{"compound": "amorphous InGaZnO4 generated with a cooling rate of 3 K/ps", "system": "O atom (bonded to 2 Ga and 2 Zn at 1.87 to 2.07 Å), sample 4, generated by quenching, no defect introduced", "method": "r²SCAN with semicore states", "remark": "such values missed their lab check; a learned potential made the glass", "¹⁷O quadrupole coupling constant (C_Q) [MHz]": 2.94}